Computed values

## CaLaBi6 (P4/mmm, #123)
r2SCAN+rVV10 results
remark: metallic, and in good metals electrons carry most of the heat
ratio of bulk to shear moduli (K/G): 4.34
longitudinal wave velocity: 2.72 km/s
transverse sound velocity: 1.14 km/s
mean sound velocity vm: 1.29 km/s
θD: 123 K
theoretical minimum κL: 0.28 W m⁻¹ K⁻¹